compound  system  theory  remark  initial-state O 1s core-level binding energy shift relative to the O average in the defect-free film [eV]  initial-state O 1s core-level shift (CLS) from the same atom's binding energy in the pristine structure [eV]
a-InGaZnO$_4$ (cooling rate 270 K/ps)  O atom (bonded to 2 In and 1 Zn; 2.97 Å from the defect) at an O vacancy (charge +2; the missing O was bonded to 2 In and 2 Zn; nearest metals In at 2.2 Å, In at 2.4 Å, Zn at 2.7 Å, Zn at 2.9 Å and Zn at 3.1 Å)  DFT (r2SCAN)  not checked against measurements; a learned potential made the glass; without the cell's charged background, about 0.2 eV higher per unit of positive charge; with the core hole its sign may differ  0.16  0.51